First-principles data

Li3PS4 (#121), (100) surface, 11.2 Å film; PBE; mean nearest-neighbor separation 2.176 Å; film thickness t from the outermost nuclear positions 10.81 Å; separation of the closest pair of atoms 2.025 Å
Bi2Te3 (R-3m), sheet, 2 layers; PBE+D3(BJ); mean nearest-neighbor separation 3.099 Å; distance between the outermost atomic planes 17.72 Å; average interlayer spacing 10.16 Å